ferroelectric orthorhombic HfO2, Br on the O site (Br_O), Wyckoff 4a site, coordinated by 3 Hf and 1 O, mean neighbour distance 2.21 Å by r2SCAN (remark: this charge state isn't settled) -> minimum Br–Hf interatomic distance in charge state -1 2.46 Å, displacement of Br from the lattice site in charge state -1 0.30 Å, minimum Br–Hf interatomic distance in charge state -2 2.48 Å, displacement of Br from the lattice site in charge state -2 0.28 Å, minimum Br–Hf interatomic distance in charge state -3 2.47 Å, displacement of Br from the lattice site in charge state -3 0.30 Å
HfZrO4 in Cmmm, Br on O's site, on the 4g site with 1 Hf + 2 Zr neighbours at a mean 2.10 Å by r2SCAN -> minimum Br–Hf interatomic distance in charge state +1 2.48 Å, displacement of Br from the lattice site in charge state +1 0.46 Å, minimum Br–Hf interatomic distance in charge state 0 2.48 Å, displacement of Br from the lattice site in charge state 0 0.36 Å